Computed values

DFT-r2SCAN predicts that LuOsSi (Pnma, No. 62) has a net magnetic moment μ of 0.0 μB/atom.

DFT-r2SCAN gives PtBe (P213) a density ρ of 14.34 g/cm3, a cohesion energy of 5.39 eV per atom and a DOS at EF of 0.281 per eV per atom.

DFT-r2SCAN gives FeSi53 (F-43m) a cell volume per atom of 20 Å^3/atom.

DFT-r2SCAN predicts that PdBe2 (I4/mmm) has a cell volume per atom of 11 Å^3/atom.

DFT-r2SCAN gives the (111) surface of LuRu3C (Pm-3m) a γ_surf of 2.5 J/m².

DFT-r2SCAN gives LaPt2In (P63/mmc) a formation energy of -1.0 eV per atom.

DFT-r2SCAN gives α-MgSO4 a net magnetic moment μ of 0.0 μB/atom.

DFT-r2SCAN predicts that Li2Ca3Rh7 (R-3m, No. 166) has a theoretical band gap of 0.0 eV.

HSE06 momentum matrix elements and transition energies predicts that Al24Ga12N36 with the C–Si pair defect has a radiative electron capture coefficient of 4.78 10⁻¹³ cm³/s.

DFT-r2SCAN gives Na5GdO4 (Pmmn, No. 59) a formation energy of -1.9 eV per atom.

The DFT code (rVV10) gives Cd-MOF-74 with Mg substituted at 3 of the six metal sites and H on the linker rings an E_bind(PH3) of 72.2 kJ/mol, an E_bind(CO2) of 51.0 kJ/mol and a pore limiting diameter of 11 Å.

r2SCAN+rVV10 predicts that K2La6Te7 (Fm-3m) has a formation energy of -1.6 eV per atom.

DFT-r2SCAN predicts that Li2Ca2O3 (Immm, No. 71) has a net magnetic moment μ of 0.0 μB/atom.

PET-MAD, on a structure that it relaxed and DFT didn't predicts that the (110) CoBe surface (Pm-3m, No. 221) has an E_ads(Cl) (MLIP relaxation and energy) of -1.53 eV, a ΔE_ads of OH (ML potential for both geometry optimisation and energy) of -1.39 eV and a difference in adsorption energies (Cl minus OH) from geometry optimisation with a machine-learned force field of -0.15 eV.

DFT-r2SCAN gives defect chalcopyrite CdGa2S4 (I-4) a formation energy of -0.8 eV per atom.

PBEsol gives TiN: the TiN(001) surface with 1 Al and 2 H added, structure 1c4712 an energy relative to the starting structure of -1.07 eV.